Crystal  Case  Functional  Remark  Result
H-covered Si(100)-p(2×1) with all dimers doubly occupied (one H per dimer Si)  Si atom (in Cl2Si; bonded to 2 Cl, and to 2 Si of the surface) of reacted SiCl2 (inserted into a surface Si-Si bond), coverage = 0.85/nm2  r2SCAN+rVV10  other products may be lower  shortest Si–Cl bond 2.06 Å; longest Si–Cl bond length 2.09 Å; shortest bond length Si-Si (to the surface) 2.25 Å; longest bond length Si-Si (to the surface) 2.36 Å; Δz above the uppermost heavy atom of the adsorbate-free surface 1.0 Å
AlN(0001), with NH2 on three in four of the top Al atoms and NH3 on the rest  Si atom (in Cl3Si; bonded to 3 Cl, and to N of the surface) of reacted SiCl4 (split into Cl3H2NSi (with NH2 from the slab, with no bond to the surface) and Cl (on Al)), coverage 1.00 per nm²  r2SCAN+rVV10  the slab has an unscreened polarization field; other products may be lower  shortest Si–Cl bond 2.03 Å; longest Si–Cl bond length 2.06 Å; Si–N bond length to the surface 1.67 Å; Δz above the uppermost heavy atom of the adsorbate-free surface 3.8 Å
hydroxylated monoclinic HfO2(-111), with 2.3 terminal OH and 2.3 bridging OH per nm²  Si atom (in Cl5Si2; bonded to 2 Cl and Si, and to O of the surface) of reacted Si2Cl6 (split into Cl5Si2 (on Hf and O) and Cl (on Hf)), coverage 0.76 per nm²  r2SCAN+rVV10  other products may be lower  shortest Si–Cl bond 2.04 Å; longest Si–Cl bond length 2.07 Å; r(Si-Si) 2.33 Å; Si–O bond length to the surface 1.62 Å; Δz above the uppermost heavy atom of the adsorbate-free surface 1.0 Å
Ru(0001) surface with a 1/4 ML p(2×2) oxygen adlayer in hcp hollow sites  Si atom (bonded to 2 Cl, and to O and Ru of the surface) of intact adsorbed SiCl2, coverage = 0.99/nm2  r2SCAN+rVV10  a bond of the surface opens  shortest Si–Cl bond 2.04 Å; longest Si–Cl bond length 2.22 Å; Si–O bond length to the surface 1.65 Å; Si–Ru bond length to the surface 2.32 Å; Δz above the uppermost heavy atom of the adsorbate-free surface 0.9 Å
(0001) surface of β-Si<sub>3</sub>N<sub>4</sub> with NH<sub>2</sub> and NH coverages of 6.0 and 6.0 nm⁻²  Si atom (in Cl2Si; bonded to 2 Cl, and to N and Si of the surface) of reacted SiCl2 (turned into Cl2H2NSi (with NH2 from the slab, on Si)), coverage = 0.67/nm2  r2SCAN+rVV10  other products may be lower  shortest Si–Cl bond 2.09 Å; longest Si–Cl bond length 2.12 Å; Si–N bond length to the surface 1.71 Å; Si–Si_surf bond length 2.38 Å; Δz above the uppermost heavy atom of the adsorbate-free surface 0.7 Å
uncovered (111) face of copper  Si atom (in Cl3Si; bonded to 3 Cl, and to Cu of the surface) of reacted SiCl4 (split into Cl3Si (on Cu) and Cl (on Cu)), coverage = 1.14/nm2  r2SCAN+rVV10  other products may be lower  shortest Si–Cl bond 2.07 Å; longest Si–Cl bond length 2.13 Å; Si–Cu bond length to the surface 2.22 Å; Δz above the uppermost heavy atom of the adsorbate-free surface 2.1 Å
silanol-terminated SiO<sub>2</sub> (α-cristobalite, (101) face) with 4.9 single ≡Si–OH sites per nm²  Si atom (in Cl5Si2; bonded to 3 Cl and Si) of the adsorbed product of the step O-H* + Si2Cl6 → O-Si(SiCl3)Cl2* + HCl (SiCl3 = trichlorosilyl), coverage = 0.61/nm2  r2SCAN+rVV10  the product may have lower forms  shortest Si–Cl bond 2.03 Å; longest Si–Cl bond length 2.05 Å; r(Si-Si) 2.34 Å; Δz above the uppermost heavy atom of the adsorbate-free surface 2.1 Å
clean surface of InGaZnO<sub>4</sub> in the amorphous phase  Si atom (bonded to 4 Cl, and to O of the surface) of intact adsorbed SiCl4, coverage = 0.86/nm2  r2SCAN+rVV10  one small patch, and a learned potential made the glass; at best metastable, as a reacted form is lower  shortest Si–Cl bond 2.08 Å; longest Si–Cl bond length 2.28 Å; Si–O bond length to the surface 1.74 Å; Δz above the uppermost heavy atom of the adsorbate-free surface -0.1 Å